First-principles data

Q: What does DFT (r2SCAN) give for V_Hf-V_O in hafnium silicate (I4₁/amd, No. 141) (charge -2, atom: O with 2 Si at 1.65 to 1.76 Å and 1 Hf at 2.31 Å, 4.2 Å from the defect)?
A: The net Bader charge on O in the ground state is -1.61 e and the change in O Bader charge relative to the perfect crystal is -0.13 e.

Task: estimate the optB86b-vdW result for a 3-layer stack of InSe in AbbA CaaC AbbA stacking (stacking listed bottom to top, anions in uppercase) (remark: not checked against measurements).
Answer: perpendicular separation of neighbouring atomic planes across the gap between layers 1 and 2 from the bottom 3.013 Å and perpendicular separation of neighbouring atomic planes across the gap between layers 2 and 3 from the bottom 3.013 Å

Task: estimate the PBE0-D3(BJ)//ωB97X-D3(BJ) result for the NiI + O⁻ channel of DEA to gaseous NiOI (remark: not checked against measurements).
Answer: 0 K thermochemical limit for the reaction 1.85 eV

Q: What does RPBE give for Al diffusion along the coincidence interface of Cu(111) with Ta-terminated WC-type TaN(0001) (coincidence-site match of 4:3 surface cells, θ = 30°, TaN strain -0.6%, -0.6%) (remark: the same calculation in r2SCAN missed its lab check; an idealized interface; may depend on the cell's width)?
A: The E_m^[1̄01] (Al interstitial/interstitialcy) is 0.36 eV and the E_m^[12̄1] (Al interstitial/interstitialcy) is 0.36 eV.

Q: What does rev-vdW-DF2 give for the band of the umbrella of SiH3 bonded to Si (one mode per cell) at the reacting site after the step Si2H6(g) → Si2H5* + H* (at the two atoms of one dimer (bare Si and bare Ge)) on otherwise H-terminated Si(001)-2×1 (supercell cross-section 2.4 nm²) (remark: not checked against measurements; the product may have lower forms)?
A: The per-cell infrared absorption intensity for light polarized normal to the surface is 3.0 km/mol.

Task: estimate the ωB97X-D3(BJ) result for the reactant complex (RC) for the abstraction CoCl₂(g) + SiH₃(g) → CoCl(g) + SiH₃Cl(g) (spin multiplicity 3).
Answer: Co–Cl separation for the bond that undergoes scission in the reaction 2.10 Å, Co–Cl Mayer BO (bond cleaved in the reaction) 0.92, silicon–chlorine distance for the bond that the reaction forms 2.86 Å and Si–Cl Mayer BO (bond made in the reaction) 0.20

Task: estimate the rev-vdW-DF2//r2SCAN+rVV10 result for the etch step *MgF + HF(g) → *MgF-F + H (on 1 O) (HF splitting its H-F bond; once the site has reacted with 1 HF) on bare (100) surface of MgO (supercell cross-section 1.41 nm²) (remark: not checked against measurements; a lower path may exist; the saddle may be that of another motion).
Answer: E_a (from the adsorbed state) 0.53 eV and transition state energy E_TS referenced to the free reactants -0.64 eV

Task: estimate the HSE06 on r2SCAN geometries result for an In atom (bonded to 5 O at 2.02 to 2.26 Å) in amorphous In-Ga-Zn oxide (In:Ga:Zn = 1:1:2) (defect-free, quenched sample 5) (remark: such values missed their lab check, which had only other elements; a learned potential made the glass).
Answer: QCC C_Q for In-115 -391 MHz